Simulation summary

3C-SiC [F-43m], C on Si's site next to a vacancy of Si, 3C polytype, charge -1, spin 3/2, about Cs symmetry; PBEsol on HSE06 geometries; total carbon spin population 2.78 electrons; total silicon spin population 0.22 electrons
m-HfO2, Sn–C defect pair (Sn_{Hf}–C_{O}), charge +1, spin 1/2, on the O site with 3 Hf at a mean 2.08 Å, about C1 symmetry; DFT-HSE06 (remark: this charge is never the stable one); total carbon spin population 0.69 electrons; total hafnium spin population 0.10 electrons; total oxygen spin population 0.21 electrons; total tin spin population -0.01 electrons
α-quartz SiO2 [P3221], C on O's site next to S on O's site, charge +1, spin 1/2, about C1 symmetry; DFT-HSE06; total carbon spin population 0.73 electrons; total oxygen spin population 0.10 electrons; total sulfur spin population 0.10 electrons; total silicon spin population 0.07 electrons
monoclinic ZrO2 [P21/c], C on O's site next to Sc on Zr's site, charge +1, spin 1, on the O site with 3 Zr at a mean 2.09 Å, about C1 symmetry; DFT-HSE06; total carbon spin population 1.20 electrons; total oxygen spin population 0.51 electrons; total scandium spin population 0.08 electrons; total zirconium spin population 0.22 electrons